Calculated properties

[r²SCAN] calcium zirconium oxide (Ca4Zr3O10) (#61), (010) face: surface energy per unit area = 1.28 J m⁻²
[r²SCAN] scandium copper aluminum silicide (Sc3CuAl3Si2) (#189), (11-21) face: surface energy per unit area = 1.37 J m⁻²
[r²SCAN] cerium hafnium oxide (CeHf3O8) (#1), (1-11) face (remark: may be polar): surface energy per unit area = 1.40 J m⁻²
[r²SCAN] scandium hafnium nitride (Sc2HfN3) (#164), (10-12) face: surface energy per unit area = 1.52 J m⁻²
[r2SCAN+rVV10] orthorhombic ZnSnN2 (#33), (210) face: surface energy per unit area = 1.89 J m⁻²
[r²SCAN] V4AlC3 MAX phase (#194), (10-10) face: surface energy per unit area = 2.14 J m⁻²
[r²SCAN] W5Si3 (I4/mcm), (111) surface: surface energy per unit area = 2.58 J m⁻²
[r2SCAN+rVV10] beta-SeO2, (210) face (remark: perhaps lowered by a distortion): surface energy per unit area = 0.42 J m⁻²
[r2SCAN+rVV10] AsSe2 (#5), (20-3) face: surface energy per unit area = 0.49 J m⁻²
[r²SCAN] Zr2PTe (#160), (01-15) face: surface energy per unit area = 0.77 J m⁻²
[r²SCAN] MgHg2Te3 (Cc), (101) surface: surface energy per unit area = 0.22 J m⁻²
[r²SCAN] SrTe3O8 (#84), (110) face: surface energy per unit area = 0.63 J m⁻²
[r²SCAN] mercury tungsten oxide (HgWO4) (#15), (110) face (remark: may be polar): surface energy per unit area = 0.97 J m⁻²
[r2SCAN+rVV10] tungsten nitride (W5N6) (#193), (11-20) face: surface energy per unit area = 3.16 J m⁻²
[r²SCAN] vanadium chromium boride (V3Cr2B6) (#65), (111) face, ISPIN = 1: surface energy per unit area = 3.01 J m⁻²
[r2SCAN+rVV10] CaCdSn2As4 (I-4), (213) surface: surface energy per unit area = 0.63 J m⁻²
[r²SCAN] ScNi2 intermetallic (#227), (110) face, ISPIN = 1: surface energy per unit area = 2.12 J m⁻²
[r2SCAN+rVV10] potassium strontium copper telluride (KSrCu2Te4) (#107), (116) face: surface energy per unit area = 0.46 J m⁻²
[r²SCAN] Ag2CdSiSe3S (#7), (010) face: surface energy per unit area = 0.22 J m⁻²
[r²SCAN] kyawthuite (BiSbO4) (C2/c), (11-1) surface: surface energy per unit area = 0.82 J m⁻²
[r²SCAN] ordered Mg0.8Cd0.2S (#119), (100) face: surface energy per unit area = 0.63 J m⁻²
[r2SCAN+U] Ba2CrVO6 (P63/mmc), (10-10) surface: surface energy per unit area = 0.64 J m⁻²
[r²SCAN] Cs3AuGe4 (Pmmn), (100) surface: surface energy per unit area = 0.30 J m⁻²
[r²SCAN] Sc3SiN (#63), (110) face: surface energy per unit area = 1.49 J m⁻²